Calculated properties

Zr2Pt2InSb (I-42d), electrons / r²SCAN + SOC (remark: The undoped crystal's own electrons and holes change the coefficient by 10 μV/K or more up to 10¹⁸ per cm³ at 900 K, and the second set's often at heavier doping and lower temperature too. Those values hang on the gap, and on giving electrons and holes the same relaxation time. HSE06 gives these bands a gap of 1.16 eV) / Seebeck coefficient at 600 K and a carrier concentration of 1e+18 cm⁻³: -682 uV/K / Seebeck coefficient at 600 K and a carrier concentration of 1e+19 cm⁻³: -484 uV/K / Seebeck coefficient at 600 K and a carrier concentration of 1e+20 cm⁻³: -287 uV/K / Seebeck coefficient at 600 K and a carrier concentration of 1e+21 cm⁻³: -106 uV/K
AgB₃O₅ (Pna2₁), holes / HSE06 + SOC (remark: The holes are so heavy that they may hop rather than move in bands, which the calculation assumes) / Seebeck coefficient at 600 K and a carrier concentration of 1e+18 cm⁻³: 824 uV/K / Seebeck coefficient at 600 K and a carrier concentration of 1e+19 cm⁻³: 625 uV/K / Seebeck coefficient at 600 K and a carrier concentration of 1e+20 cm⁻³: 427 uV/K / Seebeck coefficient at 600 K and a carrier concentration of 1e+21 cm⁻³: 228 uV/K
CsCuO (Cmcm), holes / HSE06 + SOC / Seebeck coefficient at 600 K and a carrier concentration of 1e+18 cm⁻³: 685 uV/K / Seebeck coefficient at 600 K and a carrier concentration of 1e+19 cm⁻³: 487 uV/K / Seebeck coefficient at 600 K and a carrier concentration of 1e+20 cm⁻³: 293 uV/K / Seebeck coefficient at 600 K and a carrier concentration of 1e+21 cm⁻³: 118 uV/K
carlfriesite (CaTe₃O₈), holes / r²SCAN + SOC / Seebeck coefficient at 600 K and a carrier concentration of 1e+18 cm⁻³: 735 uV/K / Seebeck coefficient at 600 K and a carrier concentration of 1e+19 cm⁻³: 537 uV/K / Seebeck coefficient at 600 K and a carrier concentration of 1e+20 cm⁻³: 338 uV/K / Seebeck coefficient at 600 K and a carrier concentration of 1e+21 cm⁻³: 136 uV/K
InRhO3 (Pnma), holes / r²SCAN + SOC (remark: The undoped crystal's own electrons and holes change the coefficient by 10 μV/K or more up to 10¹⁹ per cm³ at 900 K, and the second set's often at heavier doping and lower temperature too. Those values, of which some even have their sign reversed, hang on the gap, and on giving electrons and holes the same relaxation time. r2SCAN usually makes a gap too narrow. HSE06 gives these bands a gap of 2.17 eV) / Seebeck coefficient at 600 K and a carrier concentration of 1e+18 cm⁻³: 780 uV/K / Seebeck coefficient at 600 K and a carrier concentration of 1e+19 cm⁻³: 588 uV/K / Seebeck coefficient at 600 K and a carrier concentration of 1e+20 cm⁻³: 391 uV/K / Seebeck coefficient at 600 K and a carrier concentration of 1e+21 cm⁻³: 202 uV/K
DyAs (Fm3̄m), conduction electrons / hybrid DFT (HSE06) / Seebeck coefficient at 600 K and a carrier concentration of 1e+18 cm⁻³: -10 uV/K / Seebeck coefficient at 600 K and a carrier concentration of 1e+19 cm⁻³: -11 uV/K / Seebeck coefficient at 600 K and a carrier concentration of 1e+20 cm⁻³: -13 uV/K / Seebeck coefficient at 600 K and a carrier concentration of 1e+21 cm⁻³: -25 uV/K
ScHCl (R-3m), electrons / r²SCAN + SOC (remark: The undoped crystal's own electrons and holes change the coefficient by 10 μV/K or more up to 10²¹ per cm³ at 300 K, up to 10²¹ at 600 K and up to 10²¹ at 900 K, and the second set's often at heavier doping and lower temperature too. Those values hang on the overlap, and on giving electrons and holes the same relaxation time. r2SCAN can close a real gap. HSE06 gives these bands no gap) / Seebeck coefficient at 600 K and a carrier concentration of 1e+18 cm⁻³: -39 uV/K / Seebeck coefficient at 600 K and a carrier concentration of 1e+19 cm⁻³: -39 uV/K / Seebeck coefficient at 600 K and a carrier concentration of 1e+20 cm⁻³: -41 uV/K / Seebeck coefficient at 600 K and a carrier concentration of 1e+21 cm⁻³: -48 uV/K
BaH₂ (Pnma), conduction electrons / HSE06 + SOC / Seebeck coefficient at 600 K and a carrier concentration of 1e+18 cm⁻³: -645 uV/K / Seebeck coefficient at 600 K and a carrier concentration of 1e+19 cm⁻³: -447 uV/K / Seebeck coefficient at 600 K and a carrier concentration of 1e+20 cm⁻³: -254 uV/K / Seebeck coefficient at 600 K and a carrier concentration of 1e+21 cm⁻³: -94 uV/K